Task: estimate the DFT (r2SCAN) result for the (10-16) surface of ScNi2Ge (space group P6_3/mmc) (nonmagnetic calculation).
Answer: work function φ 3.67 eV

Task: estimate the derived from displacements and Berry phases for the dielectric response (r2SCAN) result for ScCr(BO3)2 (space group R-3).
Answer: lowest polar phonon frequency 217 cm⁻¹

Q: What does Boltzmann equation in r2SCAN give for LiBC (lithium borocarbide) (space group P6_3/mmc)?
A: The relative coherence contribution to the lattice thermal conductivity at 300 K (BTE, r2SCAN) is 0.00 %, the max-to-min anisotropy ratio of the phonon thermal conductivity at 300 K from r²SCAN BTE calculations is 4.77, the smallest principal value of the lattice thermal conductivity tensor at 300 K from the Boltzmann transport equation with r²SCAN is 27.11 W m-1 K-1, the mode-averaged phonon linewidth normalized by frequency at 300 K with the r2SCAN meta-GGA is 0.7 % and the r²SCAN-calculated mean κph at 300 K is 95.3 W m-1 K-1.

In the lab, In (I4/mmm) shows a bulk modulus of 41.1 GPa (tetragonal, 298 K).
Task: estimate the DFT (PBEsol) result for bct indium metal.
Answer: bulk modulus B0 45 GPa

Task: estimate the DFT (r2SCAN) result for Fe5B6 (space group Cmmm).
Answer: formation energy from the elements -0.19 eV per atom

Q: What does r2SCAN+U give for MnVO4 (space group Cmcm)?
A: The shear modulus μ is 41 GPa and the Young's modulus is 109 GPa.

In the lab, SnTe (Fm-3m) shows a static permittivity of 1770 (298 K, infrared).
Q: What does r2SCAN+rVV10 give for SnTe (space group Pnma)?
A: The static εr is 38.1.

Task: estimate the DFT (r2SCAN) result for Li3MgAu2 (space group C2/m).
Answer: shear modulus μ 19 GPa and Young's modulus 51 GPa

Task: estimate the perturbation theory (r2SCAN) result for Ba2ZnSb2 (space group Ibam).
Answer: electronic contribution to the dielectric constant as entered in AMSET 10.1

Task: estimate the DFT (r2SCAN) result for the (131) surface of Mn3Al2B2 (space group Cmmm).
Answer: specific surface energy 1.95 J/m²

Q: What does anisotropic Eliashberg theory in r2SCAN give for Ca3Cu4Si4 (space group Immm)?
A: The anisotropic Eliashberg Tc (r2SCAN) is 0.1 K.

Task: estimate the DFT (r2SCAN) result for the (10-11) surface of EuGe2-type calcium disilicide.
Answer: specific surface energy 0.80 J/m²

Q: What does r2SCAN+rVV10 give for Ga4Sb3As (space group P-43m)?
A: The bulk modulus B0 is 59 GPa.

Task: estimate the DFT (r2SCAN) result for the (02-21) surface of Mn2AlCr3S8 (space group R-3m) (remark: may be polar).
Answer: specific surface energy 0.91 J/m²

Q: What does r2SCAN+rVV10 give for NaAuO2 (sodium aurate) (space group Cmcm)?
A: The ρ is 7.38 g cm⁻³, the decomposition energy ΔEd (compound minus competing phases) is 63 meV/atom and the cohesive energy Ec is 3.52 eV per atom.

Q: What does r2SCAN+rVV10 give for half-Heusler YNiBi (space group F-43m)?
A: The net magnetization is 0.00 μB per atom.